TaWN2 (Cmc2_1) by HSE12s -> density of states within about 0.4 eV of the Fermi level 0.352 states/eV per atom
Zr2PtS6 (C2/m) by HSE06+D3(BJ) -> calculated band gap 2.0 eV
MgBiO3 (R-3) by r²SCAN+D3(BJ)-ATM -> formation energy -1.8 eV/atom
CdSiN2 (Pna21), (010) surface, 6.7 Å film by HISS -> calculated smallest direct gap 3.607 eV
Rh5Pt2 (I4/mmm), (100) facet, thickness t = 6.7 Å by HSE06 -> work function 4.8 eV
Pd2AuCu9 (P4/mmm), substitutional Pt on the Cu site (site 2 of 4), 1 out of 36 by BEEF-vdW (remark: doubtful: it includes the strain energy of another functional's geometry) -> substitution energy -0.1 eV
MgCd3Te4 (Pmm2), substitutional Hg on the Cd site (site 1 of 2), 1 out of 12 by r²SCAN+rVV10 (remark: doubtful: it includes the strain energy of another functional's geometry) -> substitution energy 0.8 eV
CaLa2Se4 (I-42d), substitutional I on the Se site, 1 out of 16 by OFR2 -> calculated widest gap near the Fermi level 1.964 eV, calculated gap between filled and empty levels 0.000 eV
Ca2TiO4 (Fddd), neutral Ti-on-Ca antisite defect, 28-atom cell, μ_i = μ_i(pure element) by r²SCAN -> formation energy 2.6 eV
NiBF5 (C2/c) by HSE06 (remark: not the ground state) -> calculated widest gap near the Fermi level 5.479 eV, calculated gap between filled and empty levels 5.479 eV, largest spin moment on one atom 1.800 μB
ZnInPS (R3m), (11-20) facet, thickness t = 4.0 Å by PBEsol -> electron affinity 3.5 eV
Hf3Ti3Ge2Si (P-62m) by PBEsol -> lowest optical phonon at the zone centre (negative if imaginary) 111.3 cm⁻¹